Relaxed structures from a DFT study of an adlayer of acac on Al/Cu-terminated θ-CuAl2(101)

They can include metastable forms and reference structures, such as a clean host or a free molecule. Learned potentials proposed many of the starting structures, and made any amorphous part.

A slab (Al64C20Cu32H28O8), relaxed in rev-vdW-DF2 with the first 40 atoms held:
152
Lattice="14.366 0 0 -5.9777 13.0633 0 0 0 27.5" pbc="T T F"
Al 4.841 0.175 6
Al 9.481 1.808 6
Al -0.245 3.441 6
Al 4.395 5.074 6
Al 9.035 6.707 6
Al -0.691 8.339 6
Al 3.949 9.972 6
Al 8.589 11.605 6
Cu 0.677 1.055 6.348
Cu 5.317 2.688 6.348
Cu 9.958 4.321 6.348
Cu 0.232 5.954 6.348
Cu 4.872 7.587 6.348
Cu 9.512 9.22 6.348
Cu -0.214 10.852 6.348
Cu 4.426 12.485 6.348
Al 12.49 0.901 6.696
Al 2.764 2.534 6.696
Al 7.404 4.167 6.696
Al -2.322 5.8 6.696
Al 2.318 7.433 6.696
Al 6.958 9.066 6.696
Al -2.768 10.699 6.696
Al 1.872 12.332 6.696
Al 7.045 1.556 7.896
Al 11.685 3.189 7.896
Al 1.959 4.822 7.896
Al 6.599 6.455 7.896
Al -3.127 8.088 7.896
Al 1.513 9.721 7.896
Al 6.153 11.353 7.896
Al -3.573 12.986 7.896
Cu 4.492 1.402 8.244
Cu 9.132 3.035 8.244
Cu -0.594 4.668 8.244
Cu 4.046 6.301 8.244
Cu 8.686 7.934 8.244
Cu -1.04 9.567 8.244
Cu 3.6 11.2 8.244
Cu 8.24 12.833 8.244
Al 10.01 0.654 8.612
Al 0.3 2.288 8.569
Al 4.924 3.92 8.611
Al 9.58 5.554 8.569
Al -0.162 7.186 8.612
Al 4.494 8.819 8.569
Al 9.118 10.452 8.611
Al -0.592 12.085 8.569
Al 2.748 2.469 9.707
Al -2.338 5.735 9.707
Al 6.942 9 9.707
Al 1.856 12.266 9.707
Al 12.468 0.853 9.756
Al 7.382 4.118 9.755
Al 2.297 7.385 9.756
Al -2.79 10.65 9.755
Cu 3.635 0.086 10.125
Cu -1.45 3.353 10.126
Cu 7.829 6.618 10.125
Cu 2.743 9.884 10.126
Cu 8.259 1.784 10.259
Cu 3.173 5.05 10.259
Cu -1.913 8.316 10.259
Cu 7.367 11.582 10.259
Al 5.721 1.527 10.524
Al 10.39 3.153 10.49
Al 0.635 4.794 10.526
Al 5.303 6.42 10.49
Al 9.915 8.059 10.524
Al 0.218 9.684 10.49
Al 4.829 11.326 10.526
Al -4.868 12.951 10.49
Al 10.019 0.57 11.613
Al 0.234 2.196 11.618
Al 4.934 3.835 11.611
Al 9.514 5.462 11.617
Al -0.153 7.101 11.613
Al 4.428 8.729 11.619
Al 9.128 10.367 11.611
Al -0.658 11.994 11.617
Cu 7.456 0.241 11.939
Cu 2.371 3.508 11.938
Cu -2.716 6.773 11.939
Cu 6.565 10.04 11.938
Cu 12.103 1.943 12.011
Cu 7.017 5.21 12.01
Cu 1.93 8.475 12.011
Cu -3.155 11.741 12.01
Al 2.806 1.165 12.34
Al 12.088 4.431 12.341
Al 7 7.697 12.339
Al 1.913 10.962 12.341
Al 7.716 2.951 12.627
Al 2.624 6.215 12.632
Al -2.459 9.482 12.626
Al 6.818 12.747 12.632
O 6.579 2.068 13.834
O 1.488 5.337 13.846
O -3.601 8.602 13.831
O 5.679 11.876 13.846
O 9.099 2.944 13.88
O 4.011 6.205 13.88
O -1.079 9.471 13.882
O 8.205 12.732 13.879
H 0.488 3.066 14.897
H 6.192 5.143 14.93
H 9.754 6.341 14.889
H 4.665 9.614 14.901
H -3.986 11.661 14.932
H -0.401 12.868 14.897
C 6.871 1.483 14.953
H 11.274 1.9 14.959
C 9.194 2.295 14.994
C 1.787 4.74 14.956
C 4.113 5.543 14.986
C -3.313 8.016 14.951
H 1.091 8.419 14.967
C -0.988 8.822 14.996
C 5.974 11.28 14.958
C 8.304 12.072 14.987
C 8.137 1.559 15.548
C 3.059 4.803 15.54
C 9.943 7.211 15.547
C -2.048 8.089 15.549
C 7.246 11.339 15.543
C 5.764 0.676 15.553
H 4.833 1.265 15.557
C 0.683 3.931 15.558
H -0.246 4.522 15.575
C 5.46 5.587 15.633
H 9.014 7.802 15.551
C 4.865 10.479 15.562
H 3.939 11.075 15.578
C -4.715 12.11 15.634
C 10.536 2.349 15.651
C 0.353 8.873 15.656
H 1.582 0.092 15.771
H 10.844 3.398 15.782
H 5.773 6.634 15.772
H 0.665 9.921 15.786
H 8.304 1.034 16.488
H 3.233 4.267 16.473
H -1.884 7.563 16.489
H 7.416 10.805 16.477
H 6 0.324 16.565
H 10.556 1.825 16.614
H 0.926 3.57 16.566
H 5.487 5.052 16.59
H 10.176 6.857 16.559
H 0.369 8.351 16.62
H 5.106 10.118 16.569
H -4.691 11.577 16.593

A slab (Al64C20Cu32H28O8), relaxed in rev-vdW-DF2 with the first 40 atoms held:
152
Lattice="14.366 0 0 -5.9777 13.0633 0 0 0 27.5" pbc="T T F"
Al 4.841 0.175 6
Al 9.481 1.808 6
Al -0.245 3.441 6
Al 4.395 5.074 6
Al 9.035 6.707 6
Al -0.691 8.339 6
Al 3.949 9.972 6
Al 8.589 11.605 6
Cu 0.677 1.055 6.348
Cu 5.317 2.688 6.348
Cu 9.958 4.321 6.348
Cu 0.232 5.954 6.348
Cu 4.872 7.587 6.348
Cu 9.512 9.22 6.348
Cu -0.214 10.852 6.348
Cu 4.426 12.485 6.348
Al 12.49 0.901 6.696
Al 2.764 2.534 6.696
Al 7.404 4.167 6.696
Al -2.322 5.8 6.696
Al 2.318 7.433 6.696
Al 6.958 9.066 6.696
Al -2.768 10.699 6.696
Al 1.872 12.332 6.696
Al 7.045 1.556 7.896
Al 11.685 3.189 7.896
Al 1.959 4.822 7.896
Al 6.599 6.455 7.896
Al -3.127 8.088 7.896
Al 1.513 9.721 7.896
Al 6.153 11.353 7.896
Al -3.573 12.986 7.896
Cu 4.492 1.402 8.244
Cu 9.132 3.035 8.244
Cu -0.594 4.668 8.244
Cu 4.046 6.301 8.244
Cu 8.686 7.934 8.244
Cu -1.04 9.567 8.244
Cu 3.6 11.2 8.244
Cu 8.24 12.833 8.244
Al 10.009 0.654 8.611
Al 0.299 2.288 8.569
Al 4.924 3.92 8.611
Al 9.579 5.554 8.569
Al -0.162 7.186 8.611
Al 4.494 8.819 8.569
Al 9.117 10.452 8.611
Al -0.591 12.085 8.569
Al 2.747 2.469 9.705
Al -2.339 5.736 9.707
Al 6.942 9.001 9.708
Al 1.856 12.266 9.708
Al 12.468 0.853 9.757
Al 7.382 4.119 9.756
Al 2.296 7.384 9.756
Al -2.79 10.651 9.755
Cu 3.635 0.088 10.126
Cu -1.451 3.353 10.125
Cu 7.827 6.62 10.126
Cu 2.744 9.883 10.125
Cu 8.259 1.783 10.258
Cu 3.172 5.05 10.258
Cu -1.914 8.317 10.257
Cu 7.367 11.582 10.26
Al 5.722 1.528 10.523
Al 10.389 3.154 10.49
Al 0.633 4.795 10.527
Al 5.3 6.423 10.49
Al 9.914 8.06 10.522
Al 0.218 9.685 10.489
Al 4.828 11.324 10.527
Al -4.869 12.952 10.489
Al 10.019 0.57 11.612
Al 0.231 2.198 11.623
Al 4.932 3.836 11.61
Al 9.512 5.463 11.614
Al -0.157 7.103 11.611
Al 4.423 8.729 11.629
Al 9.127 10.367 11.613
Al -0.657 11.994 11.614
Cu 7.457 0.241 11.94
Cu 2.368 3.509 11.935
Cu -2.718 6.775 11.939
Cu 6.562 10.04 11.94
Cu 12.101 1.946 12.011
Cu 7.013 5.211 12.008
Cu 1.929 8.474 12.011
Cu -3.156 11.743 12.009
Al 2.803 1.167 12.341
Al 12.087 4.433 12.337
Al 6.992 7.696 12.344
Al 1.916 10.961 12.339
Al 7.711 2.951 12.621
Al 2.601 6.209 12.635
Al -2.456 9.484 12.623
Al 6.819 12.751 12.63
O 6.585 2.056 13.831
O -3.585 8.583 13.826
O 5.668 11.903 13.848
O 9.092 2.969 13.876
O 1.434 5.381 13.855
O 3.987 6.159 13.884
O -1.076 9.49 13.879
O 8.208 12.719 13.874
H 0.349 3.157 14.927
H 6.13 5.035 14.941
H 9.781 6.326 14.881
C -3.292 8.006 14.949
H 4.619 9.673 14.947
H -4.003 11.628 14.944
H -0.378 12.855 14.885
C 6.885 1.478 14.952
H 11.281 1.975 14.971
C 9.194 2.329 14.995
C 1.71 4.783 14.97
C 4.064 5.501 14.995
H 1.104 8.468 14.975
C -0.979 8.847 14.996
C 5.95 11.323 14.971
C 8.293 12.075 14.992
C 9.974 7.188 15.546
C -2.029 8.1 15.549
C 5.789 0.655 15.552
H 4.855 1.238 15.575
C 8.148 1.578 15.55
C 0.575 4.022 15.578
H -0.331 4.648 15.585
C 2.983 4.806 15.555
C 5.412 5.501 15.642
H 9.042 7.776 15.565
C 4.825 10.553 15.586
H 3.908 11.163 15.579
C 7.221 11.372 15.56
C -4.725 12.098 15.639
C 10.532 2.415 15.657
C 0.36 8.922 15.658
H 1.589 0.076 15.764
H 10.82 3.471 15.781
H 5.758 6.538 15.783
H 0.661 9.976 15.774
H 8.322 1.06 16.492
H 3.136 4.271 16.491
H -1.859 7.581 16.492
H 7.38 10.852 16.503
H 6.038 0.292 16.557
H 10.558 1.899 16.625
H 0.802 3.665 16.59
H 5.42 4.966 16.6
H 10.217 6.825 16.553
H 0.381 8.413 16.629
H 5.053 10.215 16.605
H -4.711 11.577 16.605

A slab (Al64C20Cu32H28O8), relaxed in rev-vdW-DF2 with the first 40 atoms held:
152
Lattice="14.366 0 0 -5.9777 13.0633 0 0 0 27.5" pbc="T T F"
Al 4.841 0.175 6
Al 9.481 1.808 6
Al -0.245 3.441 6
Al 4.395 5.074 6
Al 9.035 6.707 6
Al -0.691 8.339 6
Al 3.949 9.972 6
Al 8.589 11.605 6
Cu 0.677 1.055 6.348
Cu 5.317 2.688 6.348
Cu 9.958 4.321 6.348
Cu 0.232 5.954 6.348
Cu 4.872 7.587 6.348
Cu 9.512 9.22 6.348
Cu -0.214 10.852 6.348
Cu 4.426 12.485 6.348
Al 12.49 0.901 6.696
Al 2.764 2.534 6.696
Al 7.404 4.167 6.696
Al -2.322 5.8 6.696
Al 2.318 7.433 6.696
Al 6.958 9.066 6.696
Al -2.768 10.699 6.696
Al 1.872 12.332 6.696
Al 7.045 1.556 7.896
Al 11.685 3.189 7.896
Al 1.959 4.822 7.896
Al 6.599 6.455 7.896
Al -3.127 8.088 7.896
Al 1.513 9.721 7.896
Al 6.153 11.353 7.896
Al -3.573 12.986 7.896
Cu 4.492 1.402 8.244
Cu 9.132 3.035 8.244
Cu -0.594 4.668 8.244
Cu 4.046 6.301 8.244
Cu 8.686 7.934 8.244
Cu -1.04 9.567 8.244
Cu 3.6 11.2 8.244
Cu 8.24 12.833 8.244
Al 10.009 0.654 8.613
Al 0.299 2.288 8.569
Al 4.924 3.92 8.611
Al 9.579 5.554 8.569
Al -0.161 7.186 8.612
Al 4.493 8.819 8.57
Al 9.117 10.451 8.611
Al -0.591 12.085 8.569
Al 2.747 2.469 9.706
Al -2.339 5.736 9.705
Al 6.941 9.002 9.708
Al 1.856 12.267 9.71
Al 12.467 0.854 9.758
Al 7.382 4.119 9.756
Al 2.297 7.385 9.758
Al -2.79 10.65 9.754
Cu 3.634 0.086 10.124
Cu -1.451 3.354 10.126
Cu 7.827 6.62 10.125
Cu 2.743 9.885 10.127
Cu 8.259 1.783 10.26
Cu 3.173 5.049 10.259
Cu -1.914 8.316 10.259
Cu 7.366 11.583 10.259
Al 5.721 1.526 10.521
Al 10.389 3.154 10.489
Al 0.634 4.795 10.525
Al 5.3 6.422 10.491
Al 9.914 8.061 10.523
Al 0.218 9.684 10.489
Al 4.827 11.328 10.528
Al -4.869 12.953 10.489
Al 10.019 0.572 11.618
Al 0.232 2.198 11.62
Al 4.935 3.834 11.611
Al 9.513 5.465 11.614
Al -0.155 7.102 11.614
Al 4.425 8.731 11.625
Al 9.124 10.368 11.61
Al -0.66 11.991 11.616
Cu 7.454 0.239 11.943
Cu 2.369 3.507 11.937
Cu -2.717 6.774 11.938
Cu 6.561 10.043 11.941
Cu 12.101 1.948 12.012
Cu 7.013 5.214 12.008
Cu 1.928 8.475 12.013
Cu -3.157 11.741 12.007
Al 2.808 1.166 12.339
Al 12.087 4.433 12.339
Al 6.997 7.7 12.34
Al 1.912 10.96 12.344
Al 7.717 2.954 12.614
Al 2.616 6.212 12.629
Al -2.475 9.479 12.627
Al 6.823 12.754 12.631
O 6.592 2.038 13.808
O 1.468 5.346 13.839
O -3.628 8.612 13.832
O 9.09 2.974 13.875
O 4.001 6.182 13.879
O -1.1 9.467 13.888
O 5.687 11.894 13.855
O 8.218 12.739 13.871
H 0.426 3.101 14.9
H 6.162 5.095 14.949
H 9.701 6.368 14.886
H 4.646 9.668 14.944
H -3.974 11.679 14.942
H -0.351 12.845 14.906
C 6.874 1.495 14.952
H 11.267 2.028 15.027
C 9.175 2.366 15.013
C 1.753 4.755 14.957
C 4.089 5.529 14.992
C -3.348 8.028 14.954
H 1.061 8.423 14.989
C -1.019 8.823 15.007
C 5.981 11.316 14.976
C 8.315 12.097 14.989
C 5.777 0.671 15.547
H 4.831 1.234 15.52
C 3.021 4.81 15.549
C 9.901 7.231 15.548
C 8.123 1.626 15.572
C 0.634 3.966 15.559
H -0.285 4.573 15.57
C 5.434 5.559 15.643
H 8.978 7.833 15.556
C -2.084 8.096 15.557
C 4.867 10.534 15.596
H 3.952 11.146 15.619
C 7.254 11.378 15.559
C -4.703 12.142 15.635
C 10.503 2.474 15.693
C 0.318 8.874 15.674
H 1.597 0.126 15.753
H 10.78 3.535 15.802
H 5.764 6.602 15.77
H 0.629 9.923 15.807
H 8.283 1.137 16.532
H 3.182 4.281 16.487
H -1.927 7.574 16.499
H 7.423 10.859 16.501
H 6.002 0.348 16.571
H 0.868 3.606 16.569
H 5.449 5.036 16.607
H 10.131 6.87 16.558
H 0.329 8.352 16.638
H 5.114 10.178 16.604
H -4.681 11.627 16.603
H 10.519 1.978 16.671

A slab (Al64C25Cu32H35O10), relaxed in rev-vdW-DF2 with the first 40 atoms held:
166
Lattice="14.366 0 0 -5.9777 13.0633 0 0 0 27.5" pbc="T T F"
Al 4.841 0.175 6
Al 9.481 1.808 6
Al -0.245 3.441 6
Al 4.395 5.074 6
Al 9.035 6.707 6
Al -0.691 8.339 6
Al 3.949 9.972 6
Al 8.589 11.605 6
Cu 0.677 1.055 6.348
Cu 5.317 2.688 6.348
Cu 9.958 4.321 6.348
Cu 0.232 5.954 6.348
Cu 4.872 7.587 6.348
Cu 9.512 9.22 6.348
Cu -0.214 10.852 6.348
Cu 4.426 12.485 6.348
Al 12.49 0.901 6.696
Al 2.764 2.534 6.696
Al 7.404 4.167 6.696
Al -2.322 5.8 6.696
Al 2.318 7.433 6.696
Al 6.958 9.066 6.696
Al -2.768 10.699 6.696
Al 1.872 12.332 6.696
Al 7.045 1.556 7.896
Al 11.685 3.189 7.896
Al 1.959 4.822 7.896
Al 6.599 6.455 7.896
Al -3.127 8.088 7.896
Al 1.513 9.721 7.896
Al 6.153 11.353 7.896
Al -3.573 12.986 7.896
Cu 4.492 1.402 8.244
Cu 9.132 3.035 8.244
Cu -0.594 4.668 8.244
Cu 4.046 6.301 8.244
Cu 8.686 7.934 8.244
Cu -1.04 9.567 8.244
Cu 3.6 11.2 8.244
Cu 8.24 12.833 8.244
Al 10.012 0.656 8.627
Al 0.29 2.289 8.564
Al 4.907 3.924 8.596
Al 9.574 5.559 8.593
Al -0.126 7.171 8.586
Al 4.482 8.807 8.604
Al 9.149 10.46 8.599
Al -0.609 12.084 8.562
Al 2.74 2.475 9.695
Al 7.373 4.118 9.692
Al -2.339 5.74 9.718
Al 6.961 9.028 9.675
Al 1.841 12.252 9.713
Al 12.487 0.867 9.773
Al 2.298 7.384 9.789
Al -2.77 10.608 9.846
Cu 3.624 0.075 10.13
Cu -1.457 3.368 10.114
Cu -1.9 8.235 10.13
Cu 2.721 9.881 10.14
Cu 3.168 5.053 10.248
Cu 7.826 6.654 10.175
Cu 7.375 11.585 10.224
Cu 8.248 1.782 10.262
Al 5.714 1.495 10.513
Al 10.367 3.188 10.479
Al 0.63 4.822 10.529
Al 5.271 6.452 10.506
Al 0.169 9.667 10.535
Al 4.804 11.327 10.514
Al -4.872 12.97 10.503
Al 9.95 8.096 10.556
Al 10.001 0.58 11.613
Al 0.225 2.221 11.614
Al 4.907 3.815 11.577
Al -0.182 7.118 11.604
Al 9.133 10.399 11.634
Al 9.504 5.482 11.66
Al 4.413 8.753 11.694
Al -0.692 11.977 11.653
Cu 7.44 0.23 11.948
Cu 2.347 3.542 11.931
Cu 6.986 5.17 11.928
Cu 6.544 10.072 11.889
Cu 12.07 1.967 11.991
Cu -2.729 6.812 11.963
Cu 1.911 8.48 12.04
Cu -3.176 11.802 12.047
Al 2.832 1.222 12.323
Al 12.082 4.44 12.309
Al 1.894 10.957 12.348
Al 7 7.736 12.373
Al 6.649 12.672 12.535
Al 7.681 2.922 12.572
Al 2.577 6.208 12.666
O 6.514 2.062 13.771
O 8.04 12.848 13.772
O 9.031 2.959 13.859
O 1.358 5.555 13.941
O 3.992 6.021 13.879
Al -2.62 10.413 13.858
O 5.493 12.035 13.882
O -2.564 8.551 13.992
H 9.435 8.837 14.04
O 7.253 7.687 14.198
H 6.032 4.633 14.744
H -2.417 5.925 14.678
O -1.014 10.662 14.743
C 13.883 0.047 15.03
C 6.702 1.713 15.004
H -0.193 3.762 15.031
C 1.606 4.908 15.032
C 4.035 5.298 14.952
C 8.914 9.127 14.957
C 9.008 2.575 15.092
C -2.085 7.991 15.074
C 7.662 8.523 15.108
C 5.578 12.301 15.145
H 5.414 0.026 15.153
H 1.028 1.533 15.175
H 11.115 2.362 15.302
C -2.685 6.68 15.448
H 10.582 6.755 15.424
H 1.575 10.248 15.356
O -3.674 10.598 15.39
H 4.623 1.575 15.462
C 2.899 4.719 15.537
C 5.397 5.089 15.528
C 5.55 1.007 15.643
C -0.473 9.802 15.551
H 3.508 12.548 15.585
H -4.403 12.972 15.582
C 0.732 0.61 15.7
C 7.9 1.956 15.691
C 0.401 4.367 15.739
C 6.711 12.883 15.735
H 5.866 6.058 15.751
C -1.031 8.542 15.81
C 9.588 10.043 15.781
H 4.1 10.894 15.763
C 10.275 2.82 15.852
H 10.476 3.903 15.881
H 5.681 8.473 15.875
C 4.362 11.949 15.946
H -0.241 5.207 16.046
C 6.675 8.797 16.21
C 0.821 10.221 16.167
H 3.025 4.133 16.447
H 5.385 4.454 16.423
H -2.35 6.338 16.436
H 6.64 9.865 16.464
H 0.664 3.768 16.619
H -0.595 7.941 16.608
H 0.748 11.243 16.569
H 5.697 0.855 16.721
H 7.974 1.653 16.735
H 12.657 0.058 16.799
H 0.565 0.822 16.764
H 10.234 2.426 16.876
H 1.159 9.526 16.945
H 4.501 12.117 17.022
H 6.931 8.242 17.128
H 8.291 11.133 17.119
C 9.145 10.439 17.164
H -4.389 10.944 17.668
H 8.833 9.567 17.754

A slab (Al64C25Cu32H35O10), relaxed in rev-vdW-DF2 with the first 40 atoms held:
166
Lattice="14.366 0 0 -5.9777 13.0633 0 0 0 27.5" pbc="T T F"
Al 4.841 0.175 6
Al 9.481 1.808 6
Al -0.245 3.441 6
Al 4.395 5.074 6
Al 9.035 6.707 6
Al -0.691 8.339 6
Al 3.949 9.972 6
Al 8.589 11.605 6
Cu 0.677 1.055 6.348
Cu 5.317 2.688 6.348
Cu 9.958 4.321 6.348
Cu 0.232 5.954 6.348
Cu 4.872 7.587 6.348
Cu 9.512 9.22 6.348
Cu -0.214 10.852 6.348
Cu 4.426 12.485 6.348
Al 12.49 0.901 6.696
Al 2.764 2.534 6.696
Al 7.404 4.167 6.696
Al -2.322 5.8 6.696
Al 2.318 7.433 6.696
Al 6.958 9.066 6.696
Al -2.768 10.699 6.696
Al 1.872 12.332 6.696
Al 7.045 1.556 7.896
Al 11.685 3.189 7.896
Al 1.959 4.822 7.896
Al 6.599 6.455 7.896
Al -3.127 8.088 7.896
Al 1.513 9.721 7.896
Al 6.153 11.353 7.896
Al -3.573 12.986 7.896
Cu 4.492 1.402 8.244
Cu 9.132 3.035 8.244
Cu -0.594 4.668 8.244
Cu 4.046 6.301 8.244
Cu 8.686 7.934 8.244
Cu -1.04 9.567 8.244
Cu 3.6 11.2 8.244
Cu 8.24 12.833 8.244
Al 10.06 0.649 8.594
Al 0.266 2.276 8.589
Al 4.912 3.938 8.576
Al 9.551 5.548 8.584
Al -0.187 7.179 8.593
Al 4.46 8.823 8.592
Al 9.115 10.455 8.604
Al -0.592 12.084 8.6
Al 6.924 9.008 9.649
Al 2.739 2.491 9.652
Al 7.381 4.102 9.711
Al -2.352 5.727 9.712
Al 2.283 7.376 9.656
Al -2.78 10.667 9.688
Al 1.867 12.315 9.699
Al 12.483 0.856 9.787
Cu 8.272 1.729 10.12
Cu -1.477 3.359 10.129
Cu 3.615 0.155 10.201
Cu 3.157 5.037 10.23
Cu 7.805 6.662 10.235
Cu -1.922 8.297 10.211
Cu 2.717 9.927 10.199
Cu 7.364 11.572 10.214
Al 5.744 1.518 10.478
Al 10.369 3.119 10.494
Al 0.633 4.769 10.525
Al 9.903 8.036 10.508
Al 0.192 9.681 10.488
Al 4.821 11.367 10.544
Al -4.904 13.032 10.539
Al 5.265 6.447 10.554
Al 4.85 3.803 11.608
Al 9.51 5.426 11.61
Al -0.201 7.073 11.58
Al 4.418 8.733 11.629
Al 9.053 10.394 11.622
Al -0.653 12.034 11.592
Al 9.943 0.595 11.669
Al 0.174 2.224 11.71
Cu 2.343 3.443 11.887
Cu 6.966 5.166 11.944
Cu -2.735 6.788 11.945
Cu 1.932 8.354 11.901
Cu 6.54 10.01 11.86
Cu -3.199 11.759 11.913
Cu 7.444 0.343 11.995
Cu 12.062 1.947 12.029
Al 7.439 2.826 12.327
Al 12.04 4.428 12.345
Al 1.853 11.04 12.335
Al -2.877 9.391 12.357
Al 2.439 6.083 12.633
Al 7.125 7.764 12.643
Al 6.613 12.661 12.59
Al 2.881 1.213 12.733
H -0.447 9.898 13.271
O 7.964 12.036 13.741
O 4.401 0.969 13.808
O 8.589 7.342 13.754
O 3.775 5.59 13.858
O 1.108 5.733 13.925
O 5.326 12.384 13.94
O 5.971 7.736 14.13
O 1.843 10.402 14.085
O 1.761 1.1 14.246
O -2.62 9.112 14.18
C -0.372 9.705 14.348
H 5.284 3.595 14.793
C -1.577 9.317 14.938
C 0.911 9.904 14.858
H 9.253 9.903 14.883
C 7.868 11.507 14.92
C 3.652 4.931 14.967
C 8.621 7.099 15.026
C 4.495 0.767 15.08
C 1.205 5.16 15.076
H 10.754 7.073 15.109
H 0.273 12.633 15.089
H 9.987 5.485 15.174
H -4.371 11.463 15.218
C 5.464 11.968 15.153
H 6.561 1.287 15.277
H -0.691 4.207 15.255
C 6.252 7.653 15.385
C 9.108 10.85 15.435
C 2.08 1.017 15.492
C 4.917 4.35 15.514
C 9.903 6.525 15.539
H 3.41 11.512 15.475
C 5.875 0.481 15.585
C 2.425 4.723 15.611
H 5.708 5.113 15.569
C 6.68 11.493 15.663
C -0.093 4.961 15.799
H -0.677 5.893 15.766
C 3.392 0.808 15.945
C 7.523 7.313 15.871
H 4.227 7.377 16.024
C 4.227 12.037 15.993
H 9.895 0.029 16.081
H 0.062 0.647 16.128
H 4.857 9.022 16.203
H 2.424 9.224 16.182
C 1.372 9.533 16.237
C 5.116 7.956 16.316
C -1.822 9.137 16.41
C 0.952 1.194 16.466
H 0.676 2.261 16.487
H 4.771 3.877 16.494
H 9.04 10.624 16.508
H 2.424 4.198 16.566
H 9.949 6.524 16.636
H -2.888 9.296 16.616
H 5.902 0.355 16.676
H -1.574 8.108 16.724
H 0.781 8.718 16.669
H 6.706 11.092 16.676
H 0.047 4.638 16.839
H 7.655 7.172 16.943
H 1.316 10.402 16.916
H 3.563 0.688 17.015
H -1.225 9.829 17.016
H 4.377 11.618 16.997
H 5.368 7.756 17.366
H 1.226 0.881 17.482

A slab (Al64C25Cu32H35O10), relaxed in rev-vdW-DF2 with the first 40 atoms held:
166
Lattice="14.366 0 0 -5.9777 13.0633 0 0 0 27.5" pbc="T T F"
Al 4.841 0.175 6
Al 9.481 1.808 6
Al -0.245 3.441 6
Al 4.395 5.074 6
Al 9.035 6.707 6
Al -0.691 8.339 6
Al 3.949 9.972 6
Al 8.589 11.605 6
Cu 0.677 1.055 6.348
Cu 5.317 2.688 6.348
Cu 9.958 4.321 6.348
Cu 0.232 5.954 6.348
Cu 4.872 7.587 6.348
Cu 9.512 9.22 6.348
Cu -0.214 10.852 6.348
Cu 4.426 12.485 6.348
Al 12.49 0.901 6.696
Al 2.764 2.534 6.696
Al 7.404 4.167 6.696
Al -2.322 5.8 6.696
Al 2.318 7.433 6.696
Al 6.958 9.066 6.696
Al -2.768 10.699 6.696
Al 1.872 12.332 6.696
Al 7.045 1.556 7.896
Al 11.685 3.189 7.896
Al 1.959 4.822 7.896
Al 6.599 6.455 7.896
Al -3.127 8.088 7.896
Al 1.513 9.721 7.896
Al 6.153 11.353 7.896
Al -3.573 12.986 7.896
Cu 4.492 1.402 8.244
Cu 9.132 3.035 8.244
Cu -0.594 4.668 8.244
Cu 4.046 6.301 8.244
Cu 8.686 7.934 8.244
Cu -1.04 9.567 8.244
Cu 3.6 11.2 8.244
Cu 8.24 12.833 8.244
Al 10.03 0.641 8.598
Al 0.315 2.294 8.605
Al 4.956 3.927 8.585
Al 9.57 5.554 8.571
Al -0.157 7.192 8.602
Al 4.485 8.818 8.582
Al 9.117 10.445 8.614
Al -0.579 12.085 8.575
Al 12.474 0.834 9.72
Al -2.347 5.772 9.68
Al 2.292 7.44 9.69
Al 6.912 9.037 9.659
Al 2.783 2.475 9.76
Al 7.413 4.1 9.762
Al -2.784 10.649 9.76
Al 1.849 12.29 9.758
Cu 7.837 6.654 10.146
Cu 2.745 9.898 10.128
Cu 3.639 0.085 10.156
Cu 8.267 1.715 10.151
Cu -1.469 3.419 10.227
Cu 3.198 5.044 10.175
Cu -1.89 8.337 10.26
Cu 7.382 11.544 10.267
Al 5.74 1.492 10.521
Al 10.383 3.087 10.485
Al 0.65 4.842 10.488
Al 5.292 6.497 10.533
Al 9.961 8.07 10.503
Al 0.21 9.77 10.505
Al 4.848 11.293 10.498
Al -4.865 12.861 10.463
Al 0.257 2.174 11.5
Al 5.013 3.837 11.472
Al 9.666 5.435 11.466
Al 9.96 0.505 11.625
Al -0.134 7.164 11.62
Al 4.434 8.722 11.692
Al 9.138 10.332 11.716
Al -0.641 12.06 11.693
Cu 12.07 1.837 11.934
Cu 2.366 3.562 11.91
Cu 6.992 5.22 11.925
Cu -2.67 6.767 11.939
Cu 1.923 8.58 12.039
Cu 6.535 10.025 11.971
Cu -3.164 11.724 12.019
Cu 7.432 0.39 12.085
Al 2.43 6.245 12.274
Al 7.589 7.911 12.26
Al 1.997 11.087 12.305
Al 2.641 1.107 12.363
Al 7.589 2.864 12.467
Al -1.67 4.627 12.532
Al -2.308 9.541 12.645
Al 6.905 12.696 12.553
O 11.737 3.398 13.59
O 7.703 6.642 13.61
O 2.69 5.021 13.671
O 5.752 11.815 13.748
O -3.162 8.354 13.833
O 2.836 2.099 13.934
O -0.445 4.895 13.924
O -0.92 9.815 13.869
O 8.23 12.803 13.863
O 8.195 3.717 14.033
H 4.644 6.769 14.336
H 5.443 1.059 14.427
C 3.593 4.932 14.628
H 10.563 6.013 14.726
H 11.362 0.993 14.839
C 3.809 2.397 14.758
C 11.924 3.034 14.833
C 7.533 6.582 14.919
C -2.683 7.812 14.922
H 10.008 2.109 14.965
C -0.65 9.196 14.972
H 1.461 9.309 14.963
H 4.494 9.883 14.976
C 5.958 11.428 14.971
C 4.089 3.722 15.134
C 4.109 6.237 15.148
C 8.255 12.31 15.06
C 4.684 1.273 15.213
C 7.833 4.064 15.236
C -0.493 4.5 15.155
H 6.39 8.372 15.193
H -4.021 12.012 15.196
H 4.099 0.35 15.342
C 11.037 1.937 15.312
H 3.268 6.889 15.439
H 8.122 8.592 15.392
C 10.85 6.726 15.519
C -1.471 8.192 15.502
C -1.447 3.59 15.636
C 7.563 5.386 15.639
C 7.295 7.891 15.604
C 0.628 9.593 15.637
C 4.795 10.738 15.609
H 3.928 11.421 15.624
C 7.172 11.632 15.64
H 0.675 10.688 15.736
H 1.409 0.508 15.824
H 7.481 2.018 15.775
H 0.826 6.066 15.759
C -4.82 12.499 15.789
H 4.873 3.836 15.885
H 9.913 7.144 15.918
H 1.471 4.429 15.994
H 4.791 6.106 15.996
H 5.216 1.514 16.142
C 0.56 5.046 16.07
C 7.747 2.966 16.264
H 11.375 6.195 16.323
H 11.073 1.817 16.403
H -1.161 7.696 16.421
H 0.758 9.116 16.617
H 5.013 10.395 16.629
H 8.727 2.818 16.747
H -1.385 3.274 16.677
H 7.357 5.499 16.706
H 7.185 7.779 16.692
H 7.274 11.264 16.66
H -4.841 12.082 16.803
H 7.021 3.196 17.058
H 0.228 5.038 17.118
